First-principles data

Q: What does r²SCAN+rVV10 give for amorphous Ge0.12Sb0.34Se0.54 (remark: a learned potential made the glass)?
A: The mass density is 5.088 g/cm³, the elastic modulus is 20.685 GPa, the mean coordination number (MCN) is 2.703, the average nearest-neighbor bond length is 2.607 Å and the formation energy is -0.148 eV/atom.